Computed values

Calculations on LaPt2In3 (P6/mmm) with r²SCAN yield a lightness in the CIE L*a*b* color space of 76, a redness (a*) of 7, a b* coordinate in CIELAB colour space of 9 and a C* of 12. Calculations on AgZrSi$_2$O$_7$ (C2) with r²SCAN yield a first-neighbor distance r(Si–O) of 1.61 angstrom, a first-neighbor distance r(Zr–O) of 2.01 angstrom and a first-neighbor distance r(Ag–O) of 2.21 angstrom. With r²SCAN, we obtain for Zr$_3$Se$_4$ (Cmmm) a first-neighbor distance r(Zr–Se) of 2.66 angstrom. With r2SCAN+rVV10, we obtain for Hg$_3$SnTe$_2$F$_6$ (C2/m) an electric field gradient (EFG) V$_{zz}$ at tin nuclei of 4.21 ×10²¹ V/m², a Sn quadrupolar asymmetry parameter η$_Q$ of 0.04, an electric field gradient (EFG) V$_{zz}$ at tellurium nuclei of -18.0 ×10²¹ V/m² and a Te quadrupolar asymmetry parameter η$_Q$ of 0.69. Calculations on Hf2Ru3Ir3 (Pmmm) with r²SCAN yield a N(E$_F$) with SOC of 1.04 per eV per atom and a cohesive energy including spin-orbit coupling of 6.73 eV atom⁻¹. Calculations on YSc$_2$HfS$_6$ (R3) with r²SCAN yield a first-neighbor distance r(Hf–S) of 2.55 angstrom, a first-neighbor distance r(Sc–S) of 2.55 angstrom and a first-neighbor distance r(Y–S) of 2.68 angstrom. Calculations on LaMgNi$_2$Zn$_2$ (P-3m1) with r²SCAN yield an electric field gradient (EFG) V$_{zz}$ at zinc nuclei of 5.15 ×10²¹ V/m², a Zn quadrupolar asymmetry parameter η$_Q$ of 0.00, a Zn quadrupolar coupling magnitude of 15.2 MHz and a maximum zinc nuclear quadrupole resonance (NQR) frequency of 4.55 MHz. With r²SCAN, we obtain for HfNb$_2$Si (Cmcm) a Nb quadrupolar coupling magnitude of 35.1 MHz, a maximum niobium nuclear quadrupole resonance (NQR) frequency of 5.64 MHz, an electric field gradient (EFG) V$_{zz}$ at silicon nuclei of -1.01 ×10²¹ V/m² and a Si quadrupolar asymmetry parameter η$_Q$ of 0.50.